PBE0-D3(BJ)//ωB97X-D3(BJ) run on gaseous SbBr3, name: antimony tribromide (remark: not checked against measurements) finished: vertical ionization energy = 9.78 eV, adiabatic ionization energy = 9.59 eV, EA_vert = 0.73 eV, adiabatic electron affinity EA_ad = 2.05 eV, negative-ion vertical detachment energy = 3.58 eV
ωB97M-V//ωB97X-D3(BJ) run on gaseous SnO, name: tin monoxide (remark: not checked against measurements; unsure, as CCSD(T) disagrees) finished: vertical ionization energy = 9.83 eV, adiabatic ionization energy = 9.44 eV
ωB97M-V//ωB97X-D3(BJ) run on gaseous BiOF, name: fluorooxobismuth (remark: not checked against measurements) finished: vertical ionization energy = 10.26 eV, adiabatic ionization energy = 9.83 eV, EA_vert = 1.63 eV, adiabatic electron affinity EA_ad = 1.85 eV, negative-ion vertical detachment energy = 1.96 eV
CCSD(T)//ωB97X-D3(BJ) run on gaseous CuCl(OH), name: chloro(hydroxo)copper (remark: not checked against measurements) finished: vertical ionization energy = 10.81 eV, EA_vert = 3.47 eV, adiabatic electron affinity EA_ad = 3.52 eV, negative-ion vertical detachment energy = 3.76 eV
CCSD(T)//ωB97X-D3(BJ) run on gaseous MoO2Cl2, name: dichlorodioxomolybdenum (remark: not checked against measurements) finished: vertical ionization energy = 12.18 eV, adiabatic ionization energy = 11.80 eV, EA_vert = 1.81 eV, adiabatic electron affinity EA_ad = 2.57 eV, negative-ion vertical detachment energy = 2.97 eV
ωB97M-V//ωB97X-D3(BJ) run on gaseous In(SH)2, name: bis(sulfanyl)indium (remark: not checked against measurements) finished: vertical ionization energy = 8.06 eV, adiabatic ionization energy = 7.14 eV, EA_vert = 2.09 eV, adiabatic electron affinity EA_ad = 2.63 eV, negative-ion vertical detachment energy = 2.98 eV
B2GP-PLYP-D3(BJ)//ωB97X-D3(BJ) run on gaseous TiF4(CO), name: carbonyltetrafluorotitanium (remark: not checked against measurements) finished: vertical ionization energy = 14.09 eV, EA_vert = 0.54 eV, adiabatic electron affinity EA_ad = 1.54 eV, negative-ion vertical detachment energy = 2.42 eV
CCSD(T)//ωB97X-D3(BJ) run on gaseous Al(NCO)2, name: bis(isocyanato)aluminium (remark: not checked against measurements) finished: vertical ionization energy = 8.66 eV, adiabatic ionization energy = 7.60 eV, EA_vert = 1.91 eV, adiabatic electron affinity EA_ad = 2.48 eV, negative-ion vertical detachment energy = 3.01 eV
B2GP-PLYP-D3(BJ)//ωB97X-D3(BJ) run on gaseous Mo(CO)2(NH3), name: amminedicarbonylmolybdenum (remark: not checked against measurements; a ground state's spin is unsure) finished: vertical ionization energy = 6.86 eV, adiabatic ionization energy = 6.65 eV, EA_vert = 0.65 eV, adiabatic electron affinity EA_ad = 0.75 eV
ωB97M-V//ωB97X-D3(BJ) run on gaseous IrHCl, name: chlorohydridoiridium (remark: not checked against measurements) finished: vertical ionization energy = 9.17 eV, adiabatic ionization energy = 9.06 eV, adiabatic electron affinity EA_ad = 2.72 eV, negative-ion vertical detachment energy = 3.00 eV
CCSD(T)//ωB97X-D3(BJ) run on gaseous SnMeBr3, name: tribromo(methyl)tin (remark: not checked against measurements) finished: vertical ionization energy = 10.58 eV, adiabatic ionization energy = 9.93 eV, EA_vert = 0.61 eV, adiabatic electron affinity EA_ad = 1.90 eV, negative-ion vertical detachment energy = 3.02 eV
r2SCAN-D4//ωB97X-D3(BJ) run on gaseous WH4, name: tungsten tetrahydride (remark: not checked against measurements) finished: vertical ionization energy = 9.02 eV, adiabatic ionization energy = 9.01 eV, EA_vert = 0.56 eV, adiabatic electron affinity EA_ad = 0.88 eV, negative-ion vertical detachment energy = 1.31 eV